{"formula": "monoclinic Ru4Ba11KH24O3F", "sg": "Pm", "xc": "Meep, on r²SCAN with the gap of HSE06", "wire grid polarizer contrast ratio at 193 nm [dB]": 44.6, "pass-axis transmittance of the wire grid at 193 nm [%]": 27}